Simulation summary

HSE predicts that a beryllium–vacancy defect pair (BeAl–VN) in aluminum nitride AlN (charge -1, spin 1/2, about Cs symmetry, nucleus: N with 4 Al at 1.88 to 1.91 Å, 1.91 Å from the atom with the most spin, mean of 2 alike) has an isotropic part of the nitrogen-14 hyperfine tensor of 15.2 MHz, a dipolar hyperfine coupling T of ¹⁴N (A∥ = A_iso + 2T) of 1.21 MHz, a quadrupolar coupling constant C_Q for nitrogen-14 of 0.12 MHz, an electric field gradient asymmetry parameter of 0.47, a spin density integrated over the atom's Voronoi cell of 0.028 electrons and a PAW-sphere s spin population of the atom of 0.005 electrons.